According to HSE06, Fe₂CoAs₂P₄ (space group P2₁/c, no. 14) has a calculated band gap of 1.03 eV.
At the r²SCAN level, Ba₆IrAu (space group R3, no. 146) shows a calculated band gap of 0.00 eV.
At the HSE06 level, PtSnO₄ (space group Pmn2₁, no. 31) shows a calculated band gap of 2.67 eV.
According to r²SCAN, CoRuGa₂ (space group Fm3̄m, no. 225) has a calculated band gap of 0.00 eV.
According to r²SCAN+rVV10, Sr₂GeMoO₆ (space group P4/mmm, no. 123) has a calculated band gap of 0.00 eV.
At the r²SCAN level, Cr₅C₄N (space group Amm2, no. 38) shows a calculated band gap of 0.00 eV.
According to r²SCAN+rVV10, GaAl₂P₃ (space group R3m, no. 160) has a calculated band gap of 2.12 eV.
At the r²SCAN+rVV10 level, W₂TeSeS₂ (space group Amm2, no. 38) shows a calculated band gap of 0.91 eV.